Computed values

Y6Ge4SiTe in Cmcm; r²SCAN; calculated band gap: 0.00 eV
tetragonal Cs₂AuSi in I4̄2m, no. 121; HSE; calculated band gap: 1.25 eV
TiNb6MoO20 in Pm; HSE; calculated band gap: 2.90 eV
orthorhombic Cs₂SnF₄ in Pmmn, no. 59; HSE; calculated band gap: 4.68 eV
rhombohedral Rh₄Sb₃Te₅ in R3, no. 146; r2SCAN+rVV10; calculated band gap: 0.00 eV
monoclinic BiAl₃Te₆ in C2/m, no. 12; HSE; calculated band gap: 1.22 eV
Ba16TiOsW6O40 in P1; DD-r2SCANH with spin-orbit coupling; calculated band gap: 2.57 eV
tetragonal Sr₃Zr₂O₇ in I4/mmm, no. 139; HSE; calculated band gap: 4.75 eV